Computed values

Na$_2$UGeSe$_4$ [P2/m, no. 10] was studied in r2SCAN+rVV10, where its hole mass along the b-axis equals 0.52 mₑ.

intermetallic Ba$_3$AgAu$_2$ [Cmmm, no. 65] was studied in DFT-r2SCAN, where its wavelength of the reflectance dip equals 580 nm and its dip reflectance equals 30 %.

Within DFT-r2SCAN, the uranium osmium boride UOsB$_4$ [Cmmm, no. 65] is found to have a stiffness coefficient c$_{44}$ of 235 GPa, a stiffness coefficient c$_{55}$ of 160 GPa and a stiffness coefficient c$_{66}$ of 201 GPa.

Within r2SCAN+rVV10, Ba$_2$ZnSbTe$_5$ [Cmc2$_1$, no. 36] is found to have a Ba 5d partial density of states at the Fermi level per eV per Ba atom of 0.037, a Zn 3d partial density of states at the Fermi level per eV per Zn atom of 0.002, a Sb 5s partial density of states at the Fermi level per eV per Sb atom of 0.15, a Sb 5p partial density of states at the Fermi level per eV per Sb atom of 0.16, a Te 5s partial density of states at the Fermi level per eV per Te atom of 0.009 and a Te 5p partial density of states at the Fermi level per eV per Te atom of 0.30.

Within r2SCAN+rVV10, the sodium bismuth neptunium selenide Na$_3$BiNp$_2$Se$_6$ [C2/m, no. 12] is found to have a calculated energy gap of 1.39 eV.

intermetallic MoNi$_2$Rh$_6$ [C2/m, no. 12] was studied in DFT-r2SCAN, where its density of states at the Fermi level equals 1.02 per eV per atom.

Within DFT-r2SCAN, intermetallic La$_2$GaSn [P2$_1$/m, no. 11] is found to have a ρλ along the worst axis of 73.2 ×10⁻¹⁶ Ω m² and a transport spin polarization P$_t$ of 71 %.

the lanthanum iron platinum silicide La$_2$FePtSi$_4$ [Amm2, no. 38] was studied in DFT-r2SCAN, where its electronic density of states N(E$_F$) with SO coupling equals 0.61 per eV per atom and its cohesive energy per atom with spin-orbit coupling (SOC) equals 5.31 eV atom⁻¹.

the lanthanum bismuth manganese oxide LaBi$_3$Mn$_4$O$_{12}$ [Pm, no. 6] was studied in r2SCAN+U, where its mean Bader charge on lanthanum atoms equals 2.16 e, its mean Bader charge on bismuth atoms equals 1.97 e, its mean Bader charge on manganese atoms equals 1.81 e and its mean Bader charge on oxygen atoms equals -1.27 e.

Within DFT-r2SCAN, Ba2MgGa4Ge3 [P-4m2] is found to have a density of states at the Fermi level of 0.35 per eV per atom.

TaNb2In [P4/mmm] was studied in DFT-r2SCAN, where its L* value equals 80, its CIE a* equals -2, its CIELAB b* (+ yellow, − blue) equals 3 and its CIELAB chroma C* equals 3.

intermetallic Ti$_4$Zn$_3$Al [Pmmm, no. 47] was studied in DFT-r2SCAN, where its density of states at the Fermi level equals 0.46 per eV per atom.

Within DFT-r2SCAN, the lithium magnesium zirconium oxide Li$_2$MgZrO$_4$ [I$\bar{4}$m2, no. 119] is found to have a conduction-band effective mass parallel to the ab plane of 0.44 mₑ and a m$_e$* along c of 14 mₑ.

Cs2LiScBi2 [Ibam] was studied in r2SCAN+rVV10, where its occupation n_6p per Bi atom equals 4.5 and its barycentre of the filled part of the Bi 6p band referenced to the valence band edge E$_v$ equals -1.26 eV.

Within DFT-r2SCAN, the calcium iron nitride Ca$_9$Fe$_2$N$_8$ [C2/m, no. 12] (remark: With all its spins parallel, the crystal lies 60 meV per spin above this order in r2SCAN, which is far more than in the model. So its spins don't follow the model, and none of these values can be relied on) is found to have a mean combined spin moment of each Fe atom and the polarization it induces of 2.3 μ_B.

Within r2SCAN+rVV10, the barium platinum oxide Ba$_8$PtO$_2$ [C2/m, no. 12] (remark: metallic, and in good metals electrons carry most of the heat) is found to have a B/G ratio of 1.92, a longitudinal wave velocity of 2.10 km/s, a shear sound velocity of 1.16 km/s, an average acoustic velocity of 1.30 km/s, a Θ$_D$ of 106 K and a minimum phonon thermal conductivity of 0.18 W/(m·K).

Within DFT-r2SCAN, Ba3Au3Zn [C2/m] is found to have a principal component of the electric field gradient at the zinc site of 6.53 ×10²¹ V/m², a η of the EFG at Zn of 0.18, a Zn quadrupolar coupling magnitude of 19.2 MHz and a highest NQR transition frequency for Zn of 5.74 MHz.

the potassium sodium thallium bromide K$_2$Na$_3$TlBr$_6$ [C2/m, no. 12] was studied in r2SCAN+rVV10 shifted to the HSE06 gap, where its real part of the refractive index for E ∥ b at 589 nm equals 1.80, its refractive index at 589 nm for light polarized at 52° to a equals 1.81 and its principal index of refraction at λ = 589 nm with vibration direction 37° from c equals 1.83.

intermetallic Cs$_2$RbAu$_3$Bi$_2$ [R$\bar{3}$m, no. 166] was studied in r2SCAN+rVV10, where its energy spacing of the two uppermost valence bands equals 0.13 eV.

Within DFT-r2SCAN, the strontium zinc aluminum germanide SrZn$_2$AlGe [I4mm, no. 107] is found to have a Sr 4d partial density of states at the Fermi level per eV per Sr atom of 0.29, a Zn 3d partial density of states at the Fermi level per eV per Zn atom of 0.010, an Al 3p partial density of states at the Fermi level per eV per Al atom of 0.36, a Ge 4s partial density of states at the Fermi level per eV per Ge atom of 0.017 and a Ge 4p partial density of states at the Fermi level per eV per Ge atom of 0.24.

Within GW (G0W0 from r2SCAN), Cd2V2O7 [C2/m] is found to have a calculated minimum direct band gap of 4.61 eV, a quasiparticle residue at the top of the valence band of 0.74, a quasiparticle weight at the conduction band minimum of 0.74, a calculated E$_{gap}$ with SO coupling of 4.35 eV and a calculated min. direct gap (incl. SOC) of 4.60 eV.

intermetallic Y$_6$Mg$_5$Sn [Cmmm, no. 65] was studied in DFT-r2SCAN, where its Y 4d partial density of states at the Fermi level per eV per Y atom equals 1.40, its Sn 5s partial density of states at the Fermi level per eV per Sn atom equals 0.011 and its Sn 5p partial density of states at the Fermi level per eV per Sn atom equals 0.21.

intermetallic Zn$_2$Ga$_4$Al$_5$ [P$\bar{1}$, no. 2] was studied in DFT-r2SCAN, where its mean Bader charge on zinc atoms equals -0.42 e, its mean Bader charge on gallium atoms equals -0.51 e and its mean Bader charge on aluminum atoms equals 0.58 e.

TiIr2Pd [P4/mmm] was studied in DFT-r2SCAN, where its occupation n_3d per Ti atom equals 2.8, its barycentre of the filled part of the Ti 3d band referenced to the Fermi energy equals -2.73 eV, its occupation n_5d per Ir atom equals 7.9, its barycentre of the filled part of the Ir 5d band referenced to the Fermi energy equals -3.22 eV, its occupation n_4d per Pd atom equals 9.1 and its barycentre of the filled part of the Pd 4d band referenced to the Fermi energy equals -4.08 eV.